First-principles data

## Cs2BaSrH6 (P21/c)
DD-RSH-CAM with spin-orbit coupling results
calculated DD-RSH-CAM minimum direct gap minus fundamental gap: 0.00 eV

## ordered Ga0.5Al0.5Sb (I-42d)
DD-RSH-CAM with spin-orbit coupling results
calculated DD-RSH-CAM minimum direct gap minus fundamental gap: 0.16 eV

## AgAlSiTe4 (I-4)
DD-RSH-CAM with spin-orbit coupling results
calculated DD-RSH-CAM minimum direct gap minus fundamental gap: 0.41 eV

## MgBeS2 (I-42d)
DD-RSH-CAM results
calculated DD-RSH-CAM minimum direct gap minus fundamental gap: 0.00 eV

## BaWS4 (Pnna)
DD-RSH-CAM with spin-orbit coupling results
calculated DD-RSH-CAM minimum direct gap minus fundamental gap: 0.00 eV

## Cu3PSe3S (Pmn21)
DD-RSH-CAM with spin-orbit coupling results
calculated DD-RSH-CAM minimum direct gap minus fundamental gap: 0.15 eV

## orthorhombic CaZrO3 (Pnma)
DD-RSH-CAM with spin-orbit coupling results
calculated DD-RSH-CAM minimum direct gap minus fundamental gap: 0.00 eV

## Sc2IF5 (P4/mmm)
DD-RSH-CAM with spin-orbit coupling results
calculated DD-RSH-CAM minimum direct gap minus fundamental gap: 0.00 eV

## ZnSiTeO6 (P312)
DD-RSH-CAM with spin-orbit coupling results
calculated DD-RSH-CAM minimum direct gap minus fundamental gap: 0.16 eV

## Li2MgC3 (P-4n2)
DD-RSH-CAM results
calculated DD-RSH-CAM minimum direct gap minus fundamental gap: 0.80 eV

## Be2GaGeSiN5 (C2221)
DD-RSH-CAM with spin-orbit coupling results
calculated DD-RSH-CAM minimum direct gap minus fundamental gap: 0.00 eV

## Mg2CdSeS2 (Cmc21)
DD-RSH-CAM with spin-orbit coupling results
calculated DD-RSH-CAM minimum direct gap minus fundamental gap: 0.00 eV

## BeWO4 (F-43m)
DD-RSH-CAM with spin-orbit coupling results
calculated DD-RSH-CAM minimum direct gap minus fundamental gap: 0.31 eV

## Cd6Zn(SH)S6Cl (Pmn21)
DD-RSH-CAM with spin-orbit coupling results
calculated DD-RSH-CAM minimum direct gap minus fundamental gap: 0.00 eV

## ordered MgSe0.5S0.5 (Pmmn)
DD-RSH-CAM with spin-orbit coupling results
calculated DD-RSH-CAM minimum direct gap minus fundamental gap: 0.06 eV

## tetragonal SrC2 (I4/mmm)
DD-RSH-CAM with spin-orbit coupling results
calculated DD-RSH-CAM minimum direct gap minus fundamental gap: 0.62 eV

## InAlWO6 (P321)
DD-RSH-CAM with spin-orbit coupling results
calculated DD-RSH-CAM minimum direct gap minus fundamental gap: 0.00 eV

## Li2Ba2AgAsTe2 (P3m1)
DD-RSH-CAM with spin-orbit coupling results
calculated DD-RSH-CAM minimum direct gap minus fundamental gap: 0.25 eV

## Bi3GaO6 (Cmc21)
DD-RSH-CAM with spin-orbit coupling results
calculated DD-RSH-CAM minimum direct gap minus fundamental gap: 0.12 eV

## ordered MgSe0.75S0.25 (Pm-3m)
DD-RSH-CAM with spin-orbit coupling results
calculated DD-RSH-CAM minimum direct gap minus fundamental gap: 0.00 eV

## RaWS4 (P4/nbm)
DD-RSH-CAM with spin-orbit coupling results
calculated DD-RSH-CAM minimum direct gap minus fundamental gap: 0.31 eV

## Rb4Sr2ZrNbO7N (Pc)
DD-RSH-CAM with spin-orbit coupling results
calculated DD-RSH-CAM minimum direct gap minus fundamental gap: 0.00 eV

## LiAg2SbS4 (I-4)
DD-RSH-CAM with spin-orbit coupling results
calculated DD-RSH-CAM minimum direct gap minus fundamental gap: 0.00 eV

## NaAgAl2F8 (Amm2)
DD-RSH-CAM with spin-orbit coupling results
calculated DD-RSH-CAM minimum direct gap minus fundamental gap: 0.00 eV